Task: estimate the r2SCAN+rVV10 result for CaErInCl6 (P-31c).
Answer: closest Er–Cl contact distance 2.61 Å, closest Ca–Cl contact distance 2.73 Å and closest In–Cl contact distance 3.14 Å

Task: estimate the r²SCAN result for MgRuIrSb (F-43m).
Answer: ε_1 at 633 nm 6.6 and imaginary part of the relative permittivity at 633 nm 18

Q: What does r2SCAN+rVV10 give for BaLaNi2Sb2 (P-3m1)?
A: The interband ε_2 at 0.5 eV is 35, the interband ε_2 at 0.75 eV is 14, the interband ε_2 at 1 eV is 21, the interband ε_2 at 1.25 eV is 14, the interband ε_2 at 1.5 eV is 15 and the interband ε_2 at 2 eV is 9.6.

Task: estimate the r²SCAN result for Ca2YSn9 (P4/mmm).
Answer: Drude plasma energy ħΩ_p 5.62 eV, rms band velocity at the Fermi level 9.15 ×10⁵ m/s, product of resistivity and mean free path 15.2 ×10⁻¹⁶ Ω m², ω_p,min 5.56 eV, maximum plasma frequency 5.74 eV and figure of merit ρλ along the optimal transport axis 14.7 ×10⁻¹⁶ Ω m²

Q: What does r2SCAN+rVV10 give for Tl2SmDyS4 (P2/m)?
A: The Tl 6s orbital occupancy per atom is 1.9, the Tl 6s-band center vs. VBM (occupied states) is -4.57 eV, the Tl 6p orbital occupancy per atom is 0.9, the Sm 5d orbital occupancy per atom is 1.8, the Dy 5d orbital occupancy per atom is 1.8 and the S 3p orbital occupancy per atom is 4.7.

Q: What does r2SCAN+U+rVV10 give for CsPbVI6 (P1)?
A: The spontaneous magnetization is 0.064 T.

Task: estimate the r²SCAN result for RbK6NaO (P1).
Answer: closest K–O contact distance 2.62 Å, closest Rb–K contact distance 4.37 Å and closest K–Na contact distance 4.44 Å

Task: estimate the r²SCAN result for La2Ir3Ge (R-3m).
Answer: La 5d partial density of states at the Fermi level per eV per La atom 0.54, La 4f partial density of states at the Fermi level per eV per La atom 0.093, Ir 5d partial density of states at the Fermi level per eV per Ir atom 0.42, Ge 4s partial density of states at the Fermi level per eV per Ge atom 0.072 and Ge 4p partial density of states at the Fermi level per eV per Ge atom 0.27